Computed values

* beta-trisilicon tetranitride in P63/m, tantalum interstitial defect (Ta_i): HSE06 hybrid DFT (remark: a lower state may be missing; spin-orbit coupling matters here, and is left out; less sure for a partly filled d or f shell; the host's gap may be too narrow; this method missed its lab check) transition level above valence band (+3/+2) 0.65 eV, transition level below conduction band (+3/+2) 5.11 eV, transition level above valence band (+2/+1) 3.13 eV, transition level below conduction band (+2/+1) 2.64 eV, transition level above valence band (+1/0) 3.73 eV, transition level below conduction band (+1/0) 2.04 eV